We ran HSE06 on interstitial Ni in alpha-Al2O3 (R-3c) (charge +2, spin 1, about S6 symmetry, nucleus: Ni with 6 O at 1.97 Å and 2 Al at 2.24 Å, part of the defect and with the most spin) (remark: transition-metal guests' couplings missed their lab check; the orbital term is left out, and may be large) and found that its axial ⁶¹Ni hyperfine coupling b (A∥ = a + 2b) is 5.33 MHz.